compound, case, theory, remark, result
gas-phase protolysis Ir(EtCp)(CO)2 + HI → IrI(CO)2 + EtCpH, EtCpH: 1-ethylcyclopentadiene, ωB97M-V//ωB97X-D3(BJ), this method missed its lab check on transition metals' reaction enthalpies, ΔrH(298 K) 87.8 kJ mol⁻¹; molar Gibbs energy change on reaction at 100 °C and a pressure of 1 bar 69.7 kJ mol⁻¹; molar Gibbs energy change on reaction at 200 °C and a pressure of 1 bar 64.8 kJ mol⁻¹; molar Gibbs energy change on reaction at 300 °C and a pressure of 1 bar 60.2 kJ mol⁻¹; molar Gibbs energy change on reaction at 400 °C and a pressure of 1 bar 55.6 kJ mol⁻¹
gas-phase protolysis TaH3Cp2 + HI → TaH3CpI + CpH, -, r2SCAN-D4//ωB97X-D3(BJ), the same calculation in ωB97M-V missed its lab check on transition metals' reaction enthalpies, ΔrH(298 K) 73.2 kJ mol⁻¹
reaction of WH2Cl3 with H2 to form WH3Cl2 and HCl in the gas phase, -, r2SCAN-D4//ωB97X-D3(BJ), the same calculation in ωB97M-V missed its lab check on transition metals' reaction enthalpies; a structure keeps a stray imaginary mode; strong spin-orbit coupling is left out, ΔrH(298 K) 103.6 kJ mol⁻¹
the gas-phase protolysis Rh(NH2)Cl2 + NH3 → Rh(NH2)2Cl + HCl, -, PW6B95-D3(BJ)//ωB97X-D3(BJ), the same calculation in ωB97M-V missed its lab check on transition metals' reaction enthalpies, ΔrH(298 K) 36.7 kJ mol⁻¹